Calculated properties

Crystal & Space group & System & Method & Remark & Result \\
\hline
CoIr3Sb4Te4 & R3 & +2.4% biaxial strain in the (0001) plane, other dimensions held & DFT-HSE06 & - & average distance from each atom to its closest neighbor 2.663 angstrom; minimum distance from Te to its nearest neighbors 2.656 angstrom; longest Te bond length in the first coordination shell 2.835 angstrom \\
SrCdS$_{2}$O$_{8}$ & R$\bar{3}$, no. 148 & - & SevenNet-0 (machine-learned potential) & - & mean atomic volume 13.1 Å^3/atom \\
Sc2HfGa & P4/mmm & - & DFT-PBEsol & - & N(E) within ~0.2 eV of E$_{F}$ 0.925 states/eV per atom; average v$_{F}$ 2.801 10⁵ m/s; G$_{VRH}$ 52.51 GPa; polycrystalline Young's modulus (Hill) 130.6 GPa; second-order elastic constant C$_{11}$ 149.2 GPa; second-order elastic constant C$_{12}$ 34.67 GPa \\
CaCu$_{2}$SiSe$_{4}$ & I$\bar{4}$2m, no. 121 & in the CaCu$_{2}$SiS$_{4}$ lattice & DFT-HSE06 & - & frequency of the lowest Γ-point optical mode (negative values denote imaginary frequencies) -48.50 1/cm \\
BaSrAg$_{2}$Te$_{2}$F$_{2}$ & P4mm, no. 99 & - & PET-MAD-S 1.6 (machine-learned potential) & - & mean atomic volume 23.9 Å^3/atom \\
TiPdAu & I4mm & - & HSEsol & - & second-order elastic constant C$_{13}$ 148.4 GPa; second-order elastic constant C$_{33}$ 315.4 GPa; second-order elastic constant C$_{44}$ 83.41 GPa; Hill-averaged Poisson ratio 0.355 \\
LaScPS & R3m, no. 160 & - & rMS-RPBEl & - & mean atomic volume 22.5 Å^3/atom \\
SrCaAu$_{2}$Ga$_{2}$ & P$\bar{3}$m1, no. 164 & uniaxial [1$\bar{1}$00] strain of -0.75% & DFT-r2SCAN & - & N(E) within ~0.2 eV of E$_{F}$ 0.507 states/eV per atom; strain-induced change in total energy 0.519 meV atom⁻¹; axial stress under uniaxial loading (tensile positive) -0.786 GPa \\
RbSnAs & P3m1, no. 156 & - & MS2 & - & E$_{form}$ -0.39 eV per atom \\
Cu2CdGeSeTe3 & Cm & - & DFT-HSE06 & - & calculated band gap E$_{g}$ 0.72 eV \\
ScHfTi$_{2}$C$_{4}$ & P2/m, no. 10 & - & DFT (LDA) & - & N(E) within ~0.2 eV of E$_{F}$ 0.286 states/eV per atom \\
In$_{4}$Al$_{2}$As$_{3}$P$_{3}$ & P3m1, no. 156 & - & DFT-PBEsol & doubtful & average high-frequency dielectric constant 10.96; average κ$_{L}$ at 300 K 18.89 W/m-K; basal-plane (⊥ c) lattice thermal conductivity at T = 300 K 21.89 W/m-K; lattice thermal conductivity κ$_{L}$ along c at 300 K 12.90 W/m-K; average lattice thermal conductivity of the isotopically pure crystal at 300 K 18.93 W/m-K; directionally averaged long-wavelength refractive index 3.311 \\
HfRu$_{2}$TiO$_{8}$ & Cmmm, no. 65 & - & DFT (LDA) & - & N(E) within ~0.4 eV of E$_{F}$ 0.558 states/eV per atom \\
SrLu2S2H4 & I4/mmm & -0.5% uniaxial strain along [100] & DFT-HSE06 & - & frequency of the lowest Γ-point optical mode (negative values denote imaginary frequencies) 70.64 1/cm \\
ZrWMo & I4mm, no. 107 & - & DFT-HSE06 & - & N(E) within ~0.2 eV of E$_{F}$ 0.586 states/eV per atom; average v$_{F}$ 5.540 10⁵ m/s \\
LiTiRhPb & F$\bar{4}$3m, no. 216 & - & rSCAN & doubtful & directionally averaged hole effective mass (harmonic mean) 0.879 m0 \\
NiAuSn4 & P4/mmm & - & DFT-PBEsol & - & ρλ perpendicular to the c-axis 10.61 10⁻¹⁶ Ω m²; ρλ along the c-axis 10.61 10⁻¹⁶ Ω m²; Hill-averaged Poisson ratio 0.428 \\
NaLiSc$_{2}$Te$_{4}$ & I$\bar{4}$, no. 82 & - & r2SCAN+D3(BJ) & - & calculated band gap E$_{g}$ 2.21 eV \\
FrRb$_{2}$Ag$_{3}$P$_{2}$ & R$\bar{3}$m, no. 166 & - & DFT-PBEsol & - & E$_{form}$ -0.31 eV per atom \\
CdZn$_{2}$SeTe$_{2}$ & P3m1, no. 156 & - & TASK & - & directionally averaged hole effective mass (harmonic mean) 0.309 m0 \\
Cd$_{5}$Cu & P4/mmm, no. 123 & - & DFT-HSE06 & doubtful: it relaxed to a cell whose proportions differ from the given one's by over 8%; without LO-TO splitting & highest-frequency Γ mode without LO–TO splitting 136 1/cm \\
Hf$_{2}$Sn & I4/mmm, no. 139 & - & DFT-r2SCAN & - & mean atomic volume 21.7 Å^3/atom \\
AgAuCuVTe$_{4}$ & P222, no. 16 & - & DFT-PBEsol & - & speed of sound (longitudinal, polycrystalline) 2.591 km s⁻¹; S-wave velocity of the polycrystalline material 1.411 km s⁻¹; θ$_{D}$ from elastic constants 154.4 K \\
LiMgHgP & F$\bar{4}$3m, no. 216 & - & SCAN+rVV10 & - & calculated direct band gap 0.361 eV \\